Computed values

Formula	Space group	Functional	Remark	Result
Cd2BeSeTe2	Imm2	HSE06 hybrid DFT	-	calculated smallest direct gap 1.768 eV
Ni7Hf	P-6m2	HSE06 hybrid DFT	doubtful: the cell isn't fully relaxed	volume 12.2 Å³/atom
Au3Al	I4/mmm	r²SCAN+rVV10	doubtful: it includes the strain energy of another functional's geometry	formation energy -0.20 eV/atom
TlLiO	Pmmn	RPA@r²SCAN	doubtful: it includes the strain energy of another functional's geometry	formation energy -1.31 eV/atom